First-principles data

Calculations on an O vacancy (charge +1; the missing O was bonded to 1 In and 3 Ga; nearest metals In at 2.0 Å, Ga at 2.1 Å, Ga at 2.2 Å, Ga at 2.4 Å and Ga at 3.1 Å) in amorphous In-Ga oxide (In:Ga = 1:2) with HSE06 hybrid DFT (remark: not checked against measurements; a learned potential made the glass) yield an Eq − ½(E_(q−1) + E_(q+1)) (> 0: charge state q never stable) of 0.78 eV.
Calculations on an O atom (bonded to 2 In and 1 Ga at 1.86 to 2.10 Å) in non-crystalline In–Ga–Zn oxide with [In]:[Ga]:[Zn] = 4:2:3 (defect-free, quenched sample 6) with r²SCAN with semicore states (remark: such values missed their lab check; a learned potential made the glass) yield a ¹⁷O quadrupolar coupling constant C_Q of 4.64 MHz.
With DFT-LDA, we obtain for wurtzite GaN containing 25 at.% indium relative to total cations (stress-free, one quasi-random Ga36In12N48 cell) (remark: not checked against measurements) a thickness-mode electromechanical coupling coefficient kt² of 2.4 %.
With r²SCAN+rVV10, we obtain for the band of the bend of H bonded to two Si (mixed with the bend of SiH bonded to two Si; the higher in wavenumber of 2 such; one mode per cell) at the reacting site after the step Cl* + H* → HCl(g) (with both atoms from the first of two neighbouring top atoms that aren't dimerised (SiH-Cl and SiH-H); each site atom also has an outer H) on (001) face of silicon (2×1 structure, rest of the surface covered with H) (2.4 nm² cell) (remark: the product may have lower forms) a ν̃_harm of 812 cm-1 and a harmonic band position after H → D exchange of 599 cm-1.
With scalar-relativistic r²SCAN, we obtain for the isolated neutral Sn–Pb diatomic system (lowest electronic state found, classical scattering by the repulsive part of the potential, Pb striking Sn at rest, by laboratory energy) (remark: not checked against measurements) a nuclear stopping power per unit atomic number density at 275 eV of 747 eV Å², a nuclear stopping power per unit atomic number density at 824 eV of 1500 eV Å², a nuclear stopping power per unit atomic number density at 2745 eV of 2920 eV Å² and a nuclear stopping power per unit atomic number density at 8236 eV of 4900 eV Å².
With DFT-LDA, we obtain for wurtzite AlN containing 33.3 at.% gadolinium relative to total cations ((0001) film at -1% biaxial strain, one quasi-random Al32Gd16N48 cell, uniform polarization reversal through the layered hexagonal structure) a spontaneous polarisation along c, taken as half the switched charge of 114.6 μC/cm2.
With scalar-relativistic r²SCAN, we obtain for the isolated neutral Mg–Re diatomic system (lowest electronic state found) a highest occupied one-electron energy level at an internuclear separation of 1.2 Å of -3.60 eV, a highest occupied one-electron energy level at an internuclear separation of 1.3 Å of -3.33 eV, a highest occupied one-electron energy level at an internuclear separation of 1.4 Å of -3.73 eV, a highest occupied one-electron energy level at an internuclear separation of 1.5 Å of -4.00 eV, a highest occupied one-electron energy level at an internuclear separation of 1.6 Å of -4.36 eV and a highest occupied one-electron energy level at an internuclear separation of 1.8 Å of -3.89 eV.
Calculations on the reaction H2S(g) → SH* + H* (dissociative adsorption; SH goes to the In atom and H to the P atom) at two top atoms that surface each other across a trough (bare In and bare P) on clean InP(110) slab (1.47 nm² cell) with transition-state theory on RPBE//r²SCAN+rVV10 (remark: r2SCAN+rVV10 missed its lab check on barriers) yield a decadic logarithm of the unimolecular rate constant (s⁻¹) for reaction of the adsorbed complex at 400 °C of 11.7, a decadic logarithm of the unimolecular rate constant (s⁻¹) for reaction of the adsorbed complex at 550 °C of 11.9 and a decadic logarithm of the unimolecular rate constant (s⁻¹) for reaction of the adsorbed complex at 700 °C of 12.0.
Calculations on the gas-phase dissociation InMe(SiMe3) → In(SiMe3) + CH3 with PBE0-D3(BJ)//ωB97X-D3(BJ) (remark: not checked against measurements) yield a bond strength (BDE, 0 K) of 1.45 eV.
Calculations on Mn substituting for Al at the (211) twin boundary in θ-CuAl2 (1.36 solute atoms per nm²) with DFT-LDA (remark: may include another fault beside the boundary) yield a magnetic moment of the Mn impurity of 2.90 Bohr magnetons.
With r²SCAN+rVV10, we obtain for a free-standing (001) film of 12 cation layers cut from polar orthorhombic (Pca21) ZrO2 (polar axis c, with 1 × (OH⁻ added on the positive face and H⁺ added on the negative face) per 27 Å² cell) (remark: not checked against measurements) an effective coordination number (ECoN) of cation layer 7 from the positive polar face of 6.8, an effective coordination number (ECoN) of cation layer 8 from the positive polar face of 6.8, an effective coordination number (ECoN) of cation layer 9 from the positive polar face of 6.8, an effective coordination number (ECoN) of cation layer 10 from the positive polar face of 6.8, an effective coordination number (ECoN) of cation layer 11 from the positive polar face of 6.6 and an effective coordination number (ECoN) of cation layer 12 from the positive polar face of 5.7.
With DFT (PBEsol), we obtain for Mn-doped W(110) with 0.25 ML Mn substituted in the surface layer (remark: the added element's arrangement is assumed) a first moment of the d-projected DOS of top-layer Mn, relative to the Fermi level of -0.40 eV and a first moment of the d-projected DOS of top-layer W, relative to the Fermi level of 0.00 eV.
With transition-state theory on optB88-vdW//r²SCAN+rVV10, we obtain for the reaction [C5H6O2]H* + Ta(NMe2)5 → [C5H6O2]Ta(NMe2)4* + HNMe2 (Ta(NMe2)5 = pentakis(dimethylamido)tantalum) at a full inhibitor layer of acetylacetone (enol) (bound by Hacac → C5H7O2* + ½ H2; 2.5 per nm²) on bare Ru(0001) (1.57 nm² cell, gas at 10 Pa) (remark: not checked against measurements; with estimated vibrations) an Arrhenius desorption energy E_des of the gaseous product, T = 250 °C of 0.75 eV and a lg(k_des/s⁻¹) for gaseous product desorption, T = 250 °C of 9.9.
With transition-state theory on r²SCAN+rVV10, we obtain for one H2O molecule in hydrogenated amorphous silicon nitride (SiN:H) with 20% H (modelled as Si44N62H26) (remark: not checked against measurements; the glass is a bond-switching model; for the intact gas, which may also react with the glass; may be too low, as a cell with no path isn't counted; uncertain by an order of magnitude or more; a real film may be far more permeable; in some cells the gas reacts beyond the saddle) a base-10 logarithm of the dilute-gas permeability P in mol/(m s Pa) at 200 °C, median across 4 cells of -30.1 and a base-10 logarithm of the dilute-gas permeability P in mol/(m s Pa) at 400 °C, median across 4 cells of -25.8.
Calculations on an O atom (bonded to 1 In and 3 Zn; 2.90 Å from the defect) at an O vacancy holding one H (charge +1; as H on metal; the missing O was bonded to 1 In and 3 Zn; nearest metals Zn at 1.9 Å, In at 1.9 Å, Zn at 2.1 Å, Zn at 2.6 Å and Zn at 3.3 Å) in amorphous indium zinc oxide with an atomic In:Zn ratio of 1:1 with r2SCAN meta-GGA (remark: such values missed their lab check; a learned potential made the glass; the sign means little, as η is near 1) yield a ¹⁷O quadrupolar coupling constant C_Q of -2.14 MHz and a ηQ of 0.96.
Calculations on H2O adsorbed on a full inhibitor layer of acetylacetone (enol) (bound by Hacac + OH* → C5H7O2* + H2O; 2.8 per nm²) on Cu2O(100) with 5.6×10¹⁴ cm⁻² bridging OH (copper native oxide model) (1.43 nm² cell) with HSE06-D3(BJ)//r²SCAN+rVV10 (remark: r2SCAN+rVV10 missed its lab check on layers' densities and losses) yield an energy of molecular adsorption, with negative values meaning bound of -0.46 eV.
With r²SCAN + defect scattering theory, we obtain for an interstitial Hf atom (Hf(i)) in CoSi2 (Fm-3m) (remark: not checked against measurements) a residual resistivity per atomic percent in the dilute limit of 5.80 μΩ cm per at.%.
Calculations on an extra Cu atom in organosilicate glass (SiCOH) with one methyl group to three Si (mean over cells' lowest sites) with PBEsol on r²SCAN geometries (remark: not checked against measurements; the glass is a bond-switching model; inside a band) yield an ε(2+/+) − Ev of -0.42 eV.
With B3LYP-D4/C-PCM, we obtain for IM2 along the aqueous-phase pathway for Si–N bond breaking by the H2F3⁻ anion in the SiF3-N(SiH3)2 cluster model of silicon nitride (3 further explicit waters, etchant at 1 mol/L, associative path; at this point: adduct) a Si–N(leaving group) distance of 1.825 Å.
Calculations on a surface O atom (bonded to 3 Al, and to Zn of the adsorbate; 0.2 Å below the adsorbate-free surface's top heavy atom) beside intact adsorbed ZnEt2 on pristine α-Al2O3(0001) (coverage 0.73 per nm²) with r²SCAN on r²SCAN+rVV10 geometries (remark: at best metastable, as a reacted form is lower) yield a Bader atomic charge q(O) in the electronic ground state of -1.59 e and a Bader charge of O with the core hole (hole charge included) of -0.94 e.
With HSE06 ΔSCF on r²SCAN geometries, we obtain for an In atom (with a share of the trapped electrons; neighbours O at 2.09, 2.13, 2.18 and 2.41 Å; nearest metal In at 2.86 Å; 1.47 Å from the defect) at an O vacancy (charge 0; the missing O was bonded to 3 In and 1 Ga; nearest metals In at 1.5 Å, In at 1.9 Å, Ga at 2.4 Å, In at 2.8 Å and Zn at 3.2 Å) in amorphous In-Ga-Zn oxide (In:Ga:Zn = 2:1:1) (remark: not checked against measurements; a learned potential made the glass; includes a lasting rearrangement of the glass) an In 3d core-level binding energy shift relative to the In average in the defect-free film of -0.22 eV.
Calculations on a Ga atom (neighbours O at 1.86, 1.88, 1.89, 2.02 and 2.08 Å; nearest metal Ga at 3.03 Å; 2.83 Å from the defect) at interstitial H (charge +1; as a hydroxyl; nearest metals Ga at 2.5 Å, In at 2.7 Å, Ga at 2.8 Å, Zn at 2.8 Å and In at 2.9 Å) in non-crystalline In–Ga–Zn oxide with [In]:[Ga]:[Zn] = 2:2:1 with LAK ΔSCF on r²SCAN geometries (remark: not checked against measurements; a learned potential made the glass; without the cell's charged background, about 0.2 eV higher per unit of positive charge) yield a Ga 2p core-level binding energy shift relative to the Ga average in the defect-free film of 0.72 eV.
With ωB97M-V/SMD//B3LYP-D4 with no outer waters and a literature proton hydration energy, we obtain for the ionization of the monoanion [AsO(OH)2]⁻ to the dianion [AsO2(OH)]²⁻ and H⁺ in aqueous media (remark: this method missed its lab check; the method's mean absolute error on like measurements is 4.1 log units) an acidity constant pK_a at 25 °C of 22.3 and a standard reaction Gibbs energy at 25 °C of 127.3 kJ mol⁻¹.
Calculations on a substitutional Mo atom (Mo(Ge)) in diamond-cubic Ge (neutral, 2 unpaired electrons) with PBEsol (partly with r²SCAN force constants) + T-matrix and Boltzmann transport (remark: the same calculation in r2SCAN missed its lab check; leaves out scattering by the defect's spin or reorientation; from a small supercell, whose images affect the defect strongly; the host's gap nearly or wholly closes in this functional) yield a critical defect density nc for a 10% loss of lattice thermal conductivity (LTC) at room temperature of 9.9e+18 per cm³ and a critical defect density nc for a 50% loss of lattice thermal conductivity (LTC) at room temperature of 2.2e+20 per cm³.